Simulation summary

With DFT-PBEsol, we obtain for the rock-salt niobium carbide (110) surface (14.3 Å film) a D(EF) of 0.431 states/eV per atom.